Formula	Space group	System	Functional	Remark	Result
LuS$_{2}$	No. 12	-	PBEsol	-	E$_{f}$ -1.7 eV atom⁻¹
delafossite CuInO2	R-3m	+1.12% shear strain between [0001] and [11-20]	PET-OMat-S+D3(BJ) (machine-learned potential)	-	energy relative to the unstrained structure 0.100 meV per atom; τ$_{shear}$ 0.221 GPa
KHCl2	R-3m	on the lattice of KHBr2	PET-OMat-S+D3(BJ) (machine-learned potential)	-	isotropic shear modulus μ (Hill approximation) 2.79 GPa; polycrystalline Young's modulus (Hill) 6.96 GPa; c$_{11}$ 7.15 GPa; c$_{12}$ 2.35 GPa; c$_{13}$ 2.03 GPa; c$_{33}$ 16.21 GPa
NbTa$_{2}$Fe$_{3}$	No. 123	-	LDA	-	c$_{13}$ 206.7 GPa; c$_{33}$ 340.5 GPa; c$_{44}$ 59.15 GPa; max. atomic spin moment m$_{s}$ 0.995 μ_B; magnetocrystalline anisotropy energy (MAE, easy axis positive) -0.011 meV per atom; volumetric magnetocrystalline anisotropy K$_{mc}$ (positive for easy axis, negative for easy plane) -0.135 MJ/m³
Pt$_{4}$Ni$_{3}$	No. 146	spin-restricted	BLYP	doubtful: it includes the strain energy of another functional's geometry	relative energy E$_{rel}$ (FM-initialized state taken as zero) 101.0 meV per Ni atom
LuAlB$_{2}$O$_{6}$	No. 148	-	r2SCANh	-	cell volume per atom 9 Å^3/atom
strontium orthovanadate (Sr$_{3}$V$_{2}$O$_{8}$)	No. 12	at the lattice parameters of Ca$_{3}$V$_{2}$O$_{8}$	HSE06	-	avg. NN distance r$_{NN}$ 1.830 Å; ⟨d$_{NN}$⟩ (Sr site, 6-fold coordination) 2.495 Å
AuAlO$_{2}$	No. 33	-	LAK	doubtful: it includes the strain energy of another functional's geometry	E$_{f}$ -2.0 eV atom⁻¹
IrNi3Cu3Al	R3m	-	PET-OMat-S (machine-learned potential)	-	lowest optical phonon frequency at Γ (imaginary shown as negative) 84.61 1/cm
Li$_{2}$Ga$_{2}$S$_{3}$Te	No. 5	-	PBEsol	-	incompressibility 41 GPa
InPTe	C2/m	-	MACE-MPA-0+D3(BJ) (machine-learned potential)	without LO-TO splitting	highest phonon wavenumber at q = 0 (without LO–TO splitting) 286 1/cm
KTlO	C2/m	-	mBJ	-	hole eff. mass (directional harmonic avg.) 1.711 m_0
PbI2	-	sheet, +0.5% biaxial strain in its plane	WC	-	VBM depth below vacuum 6.3 eV
Rb$_{2}$NbBr$_{2}$I$_{4}$	No. 12	+1.5% [100] uniaxial strain, lateral dimensions fixed	PBEsol	-	DOS near E$_{F}$ (about ±0.2 eV) 1.001 states/eV per atom
SiGe	Pmma	-	LDA	-	isotropic shear modulus μ (Hill approximation) 55.15 GPa; polycrystalline Young's modulus (Hill) 134.7 GPa; ν$_{VRH}$ 0.221; Vickers hardness H$_{V}$ from an empirical formula 8.328 GPa; v$_{L}$ (polycrystal) 6.253 km/s; polycrystalline transverse sound velocity 3.743 km/s
SrRh2O6	P-31m	-	MACE-MPA-0 (machine-learned potential)	-	c$_{44}$ 22.95 GPa; ν$_{VRH}$ 0.330; v$_{L}$ (polycrystal) 4.961 km/s; polycrystalline transverse sound velocity 2.499 km/s; Debye temperature from elastic constants 343.1 K